| Crystal | Symmetry | Case | Functional | Remark | Result |
|---|---|---|---|---|---|
| alpha-quartz SiO2 | P3221 | Sn on Si's site next to interstitial H, net spin 1 μB at charge 0 and 0 μB at charge -1 | HSE06 + one-dimensional multiphonon theory | it has rearranged away from the named sites; the carrier changes its orbital on the way; depends on where the coupling is taken; such values missed their lab check badly, and real capture can be far faster | σn(T = 300 K) for direct multiphonon capture of an electron at a defect of charge 0 2.2e-21 cm²; σn(T = 150 K) for direct multiphonon capture of an electron at a defect of charge 0 1.1e-21 cm²; σn(T = 450 K) for direct multiphonon capture of an electron at a defect of charge 0 5.6e-21 cm²; Cn (300 K, direct multiphonon capture, defect charge q = 0 before capture) 3.7e-14 cm³/s; activation energy of the electron capture cross-section near 300 K, charge state 0 0.04 eV |
| cubic diamond (carbon) | - | substitutional Tc impurity (Tc_C), charge 0, spin 1/2, about D2d symmetry, nucleus: C with 4 C at 1.51 to 1.56 Å, 2.57 Å from the atom with the most spin, mean of 4 alike | r²SCAN on HSE06 geometries | in a test radical the isotropic part was over 25% off the all-electron value | A_iso(¹³C) 42.2 MHz; dipolar ¹³C hyperfine coupling constant T (A∥ = a_iso + 2T) 3.17 MHz |
| anatase TiO2(001) hydroxylated to 4.7 terminal OH groups/nm² | - | surface Ti atom (bonded to 5 O, and to O of the adsorbate; 1.5 Å below the adsorbate-free surface's top heavy atom) beside the adsorbed product of the step O-Ti(OEt)3* + H2O → O-Ti(OH)(OEt)2* + EtOH (earlier: Ti(OEt)4 monomer binds at O-H and loses OEt as EtOH), coverage 0.78 per nm² | HSE06 ΔSCF on r²SCAN+rVV10 geometries | its lab check passed, but had no case like this; the real surface's full reconstruction is left out; the product may have lower forms; less sure for a transition metal in a compound | binding energy offset of the titanium 2p3/2 photoemission peak from the substrate's own peak -0.16 eV |
| GaAs (gallium monoarsenide) | F-43m | Ge_Ga substitutional defect in the Ga core of a 60° full dislocation, Burgers vector 1/2⟨110⟩, line along ⟨110⟩, glide plane (111), core structure: glide set, with a 5/7 ring and a single period, one defect per 16.0 Å of line | HSE06 on r²SCAN geometries | the same calculation in r2SCAN missed its lab check in Si; includes the potential of a charged line, which depends on the cell | binding energy to the dislocation (positive = attractive) for a mid-gap Fermi level, charge state -1 at the core and +1 in the bulk 0.63 eV; segregation energy to the dislocation for charge state +1, sign chosen so that positive means attraction 0.28 eV |
| zb-ZnS:Mg with Mg on 8.33% of cation sites | - | stress-free, one quasi-random Zn44Mg4S48 cell | r²SCAN+rVV10 | - | cell volume normalized per cation site 39.19 Å³ |
| W_Hf substitutional defect near the interface of amorphous HfO2 on 1L WSe2 | - | 1.8 Å into the amorphous HfO2 from interface 1, at a site bonded to 5 O, Fermi level at the VBM of monolayer WSe2, against bcc W and hcp Hf | HSE06+D3(BJ) | one site in one model; includes a wider rearrangement of the stack; not converged with the cell's size; a hybrid's energy for a metal is a doubtful reference; not checked against measurements | E_f (q = -1) 7.92 eV; E_f (q = -2) 9.67 eV |
| surface reaction SiH2I2* → SiH2I* + I* on silicon-terminated CoSi2(111) precovered with 3.4 acac/nm² | - | 1.49 nm² cell, acac: acetylacetonate | harmonic transition-state theory on rev-vdW-DF2 | this method missed its lab check on clean surfaces' barriers; the layer has a lower arrangement that the search missed; the surface itself rearranges; counts from the reactant's rearranged layer; the top may be too high, as its layer is in a higher form than the reactant's; the barrier may be too low, as DFT didn't follow the whole path; a lower path may have been missed | log10 of the reactive sticking probability at 300 °C, assuming no blocking by the layer -8.9 |
| amorphous In-Ga-O with In:Ga = 1:2 | - | O atom (bonded to 1 In and 2 Ga; 3.69 Å from the defect) at interstitial H (charge +1; as a hydroxyl; nearest metals Ga at 2.3 Å, Ga at 2.4 Å, In at 2.8 Å, Ga at 3.0 Å and Ga at 3.0 Å) | HSE06 on r²SCAN geometries | such values missed their lab check; a learned potential made the glass | ¹⁷O QCC (C_Q) 5.54 MHz |
| adsorbate-free Y2O3(111) in the bixbyite structure | - | C atom (in C5HF6O2; bonded to 3 F and C; one of 2 alike) of reacted hexafluoroacetylacetone (enol) (split into C5HF6O2 (on Y) and H (on O)), coverage 0.52 per nm² | PBEsol ΔSCF on r²SCAN+rVV10 geometries | its lab check passed, but had no case like this; other products may be lower; less sure, as electrons probably drifted into a level that the hole pulls down | C 1s core ionization energy (relative to the vacuum level of the surface with no adsorbate, calibrated using one experimental peak) 297.68 eV |
| bare (111)-oriented Cu | - | gain peak (mostly the umbrella of CH3 bonded to Si) in the infrared difference spectrum (after less before, reacting groups only, field normal to the surface, 20 cm-1 line width) of the step SiMe3(NMe2) → SiMe3* + NMe2*, 0.9 nm² cell | r²SCAN+rVV10 | not checked against measurements; the product may have lower forms | IR intensity increase ΔI per cell, as one line of the same peak height 1.0 km/mol |
| gaseous TaEtCl | - | name: chloro(ethyl)tantalum | G0W0@ωB97X-D3(BJ)//ωB97X-D3(BJ) | not checked against measurements; a ground state's spin is unsure | EB of occupied level 7 (numbered from the HOMO, degenerate levels grouped) 13.7 eV; EB of occupied level 8 (numbered from the HOMO, degenerate levels grouped) 14.5 eV; EB of occupied level 9 (numbered from the HOMO, degenerate levels grouped) 15.3 eV; EB of occupied level 10 (numbered from the HOMO, degenerate levels grouped) 16.1 eV; EB of occupied level 11 (numbered from the HOMO, degenerate levels grouped) 21.1 eV; EB of occupied level 12 (numbered from the HOMO, degenerate levels grouped) 24.5 eV |
| zinc-blende GaP | F-43m | Se migration by the vacancy mechanism, path: the lowest for long-range travel, on P's site, paired with a vacancy of P, charge -2 | PBEsol | not checked against measurements | activation energy for migration 2.54 eV |
| hydroxylated monoclinic HfO2(-111), with 2.3 terminal OH, 2.3 bridging OH and 2.3 H2O per nm² | - | C atom (in C2H6Al; bonded to 3 H and Al; C-Al 1.96 Å) of the adsorbed product of the step O-H* + AlMe3 → O-AlMe2* + CH4, coverage 0.76 per nm² | r²SCAN+rVV10 | the product may have lower forms | d_min(C–H) 1.09 Å; largest bond length d(C–H) 1.10 Å; vertical distance above the highest heavy atom of the adsorbate-free surface 2.4 Å |
| antipolar orthorhombic (Pbca) Hf0.5Zr0.5O2 with Al on 12.5% of the cation sites and compensating vacancies on 3.12% of the O sites | - | clamped to the polar phase's (001) plane at 0% biaxial strain, in its own lowest orientation, one quasi-random Hf14Zr14Al4O62 cell | r²SCAN+rVV10 | - | effective coordination number of oxygen 3.3; mean bond length around O 2.101 Å |
| aqueous cleavage of the B-O bond of BF2-OSi(OH)3 (a cluster model of borosilicate glass) by HO2⁻ (keeping its O-O bond) | - | 3 further explicit waters, etchant at 1 mol/L, associative path | PBE0-D3(BJ)/SMD//B3LYP-D4 | this method missed its lab check; no saddle was found, so a constrained structure stands in for it | G(TS1) − ΣG(isolated reactants) at 25 °C (B–O bond formation and 2 H transfers) -15.6 kJ/mol; free energy of the third transition state (B-O bond breaking) with respect to the isolated reactants at 25 °C -4.4 kJ/mol |
| amorphous Ga-Zn-O with Ga:Zn = 1:5 | - | O atom (bonded to 4 Zn at 1.92 to 2.07 Å), defect-free, quenched sample 3 | HSE06 on r²SCAN geometries | such values missed their lab check; a learned potential made the glass | ¹⁷O QCC (C_Q) 3.53 MHz |
| clean 4H-SiC (11-20) | - | reacted EtSH (split into C2H5S (on Si) and H (on C)), coverage 0.93 per nm² | r²SCAN on r²SCAN+rVV10 geometries | other products may be lower | change in the vacuum energy level from the adsorbate-free to the adsorbate-covered surface -0.28 eV |
| β-Ga2O3 | C2/m | Zr on Ga's site next to a vacancy of Ga, on the Ga site with 4 O neighbours at a mean 1.84 Å and the Ga site with 6 O neighbours at a mean 2.00 Å, net spin 1 μB at charge -1 and 0 μB at charge -2, in a metastable form at charge -1 and -2 | DD-r²SCAN | one charge is never the lowest (negative U); the host also self-traps holes; such values missed their lab check | classical (Franck-Condon) emission energy for radiative hole capture at charge -2 1.61 eV; vertical optical ionization energy, hole to the valence band, initial charge state -1 4.31 eV |
| TiSi2 | Cmcm | interstitial I, most stable site, I takes a site of Si and pushes that atom out, I next to 6 Ti and 9 Si, host Si displaced off the lattice sites, I taken from I2 gas | r²SCAN | not checked against measurements; the lowest interstitial has a host atom off its site, which may take a high barrier to reach; the small cell strains the interstitial, raising its energy | E_sol (no ZPE) 8.73 eV; heat of solution with zero-point correction 8.75 eV |
| H2O* → OH* + H* on Al/Rh-terminated RhAl(110) with 3.0 preadsorbed AlCl per nm² | - | 1.01 nm² cell | optB88-vdW//rev-vdW-DF2 | not checked against measurements; the search may have missed a lower arrangement of the layer | energy change of the surface reaction, each species adsorbed on its own -0.33 eV |
| θ-aluminum(III) oxide | - | N-for-O substitution (N_O), on the O site with 3 Al neighbours at a mean 1.83 Å, net spin 1 μB at charge +2 and 0 μB at charge +1, in a metastable form at charge +1 | HISS | this method missed its lab check | double donor level (2+/+) above Ev 2.38 eV; double donor level (2+/+) below Ec 5.46 eV |
| near-interface N-Ga3 dangling bond for HfO2 on GaN(0001) | - | 1.2 Å into the GaN from interface 2, the N face, (000-1), of GaN against HfO2, total charge +1, reaction: among the atoms of N-H + H on an anion, a step that breaks N-H and O-H and forms N-H and O-H | r²SCAN | one path at one site in one model; a more direct path may be much lower; not checked against measurements | energy of the transition state measured from the separated neutral dangling bond, H2 gas molecule and hole at the top of the GaN valence band -1.93 eV |
| 5-atom Mn cluster on the β-Si3N4(10-10) surface terminated by 4.5 NH2 and 4.5 NH per nm² | - | - | r²SCAN+rVV10 | this method missed its lab check; reactions weren't searched for, so a lower one may exist | energy difference E(surface bonds broken) − E(lowest intact form) 0.17 eV |
| amorphous In-Zn-O with In:Zn = 5:1 | - | In atom (bonded to 5 O; 3.64 Å from the defect) at an O vacancy (charge +2; the missing O was bonded to 4 In; nearest metals In at 2.4 Å, In at 2.4 Å, In at 2.6 Å, In at 2.7 Å and In at 3.6 Å) | LAK on r²SCAN geometries | such values missed their lab check, which had only other elements; a learned potential made the glass | C_Q(¹¹⁵In) -321 MHz |